At the rev-vdW-DF2 level, NO (P21/c) shows a mean bond length between the O site and its 2 nearest neighbours of 1.374 Å.
According to r2SCAN+D3(BJ), C34H24O2 (C2/c) has a mean bond length between the O site and its 2 nearest neighbours of 1.373 Å.
At the HSE06 level, RbNaZnO2 (C2/c) shows a mean bond length between the O site and its 2 nearest neighbours of 2.019 Å.